r²SCAN+rVV10 predicts that amorphous 50.4In2O3·22.6SiO2·15SnO2·12ZnO (remark: a learned potential made the glass) has a density of 6.15 g/cm3.
r²SCAN predicts that amorphous Cu8Ti70Zr22 alloy (remark: a learned potential made the glass) has a density of 5.35 g/cm3.
r²SCAN+rVV10 gives amorphous Al48Hf33Ti19 oxide (remark: a learned potential made the glass) a density of 5.70 g/cm3.
r²SCAN+rVV10 predicts that amorphous Zr52Al24Si19Hf5 oxynitride with 36% N (remark: a learned potential made the glass) has a density of 4.897 g/cm3, a Young's modulus E of 161.182 GPa, a mean cationic coordination number ⟨CN⟩ of 5.329, an average bond length d_avg of 2.033 Å and a formation energy per atom of -2.673 eV/atom.